Computed values

LaInF6 [R-3] by r2SCAN0 -> theoretical smallest valence-to-conduction band gap at the same k-point 9.667 eV
CdSe [Fm-3m], +2.4% biaxial strain in the (110) plane by HSE06 (remark: doubtful) -> theoretical bandgap 0.4 eV; vs lab value: unstrained CdSe (α, P63mc): band gap = 1.74 eV (298 K)
Cl6CsGaSr [P312, trigonal] by r²SCAN -> enthalpy of formation -2.0 eV/atom
BaN2S2Sr4 [C2/m, monoclinic] by HSE06 -> longitudinal sound speed in the polycrystalline material 4.504 km/s, transverse sound velocity vt of the polycrystalline aggregate 2.466 km/s, ΘD (elastic) 276.2 K